Compound  Symmetry  Theory  Remark  Result
SrFeSi4O10  P4/ncc  HSE06  -  sizes of the largest moments within atomic spheres (Fe) 3.46 μB
monoclinic CsTlCoCl6  C2  HSE06  -  sizes of the largest moments within atomic spheres (Co) 2.69 μB
rhombohedral TiW(PO4)3  R3c  HSE06  -  sizes of the largest moments within atomic spheres (W) 0.45 μB
PbMo6S8  R-3  HSE06  -  sizes of the largest moments within atomic spheres (Mo) 0.17 μB
orthorhombic Sr4Y2Cu4Fe2O15  Fmmm  HSE06  -  sizes of the largest moments within atomic spheres (Fe) 3.20 μB; sizes of the largest moments within atomic spheres (Cu) 0.69 μB
monoclinic Ag3ZnF8  Cm  HSE06  -  sizes of the largest moments within atomic spheres (Ag) 0.59 μB; sizes of the largest moments within atomic spheres (F) 0.13 μB
rhombohedral Ca5Mn8O13  R3m  HSE06  -  sizes of the largest moments within atomic spheres (Mn) 4.32 μB; sizes of the largest moments within atomic spheres (O) 0.11 μB
triclinic Li11Nb12O36  P1  HSE06  -  sizes of the largest moments within atomic spheres (O) 0.79 μB
triclinic Ba2NdMoO6  P-1  HSE06  4f moments left out  sizes of the largest moments within atomic spheres (Mo) 0.50 μB
Zn2Ni11O13  Immm  HSE06  -  sizes of the largest moments within atomic spheres (Ni) 1.69 μB
monoclinic Ca2RuNbO6  P21/m  HSE06  -  sizes of the largest moments within atomic spheres (Ru) 0.65 μB; sizes of the largest moments within atomic spheres (O) 0.14 μB
triclinic MgNi2AsO6  P1  HSE06  -  sizes of the largest moments within atomic spheres (Ni) 1.68 μB
Li3Ni2CoO6  C2/m  HSE06  -  sizes of the largest moments within atomic spheres (Ni) 0.88 μB; sizes of the largest moments within atomic spheres (O) 0.12 μB
Sr2CoMoO6  P21/c  HSE06  -  sizes of the largest moments within atomic spheres (Co) 2.63 μB
Mn2ScO5  Pbam  HSE06  -  sizes of the largest moments within atomic spheres (Mn) 3.28 μB
tetragonal Ag2VF6  P42/mnm  HSE06  -  sizes of the largest moments within atomic spheres (V) 0.78 μB